Simulation summary

With r²SCAN+rVV10, we obtain for Pd$_{\mathrm{Al}}$ in AlSb (aluminum antimonide) (remark: this charge state isn't settled) a distance between Pd and its nearest neighbor Sb in the +1 charge state of 2.58 angstrom, a Pd dopant offset from the lattice site at q = +1 of 0.21 angstrom, a distance between Pd and its nearest neighbor Sb in the -1 charge state of 2.58 angstrom and a Pd dopant offset from the lattice site at q = -1 of 0.02 angstrom.